First-principles data

1. orthorhombic ZnGaCrO4 (Imma, no. 74), at 300 kelvin: r2SCAN+U lattice contribution to the thermal conductivity along a within one grain of size 100 nm 11 W/m·K, b-axis lattice thermal conductivity of a single 100 nm grain 11 W/m·K, lattice contribution to the thermal conductivity along c within one grain of size 100 nm 10 W/m·K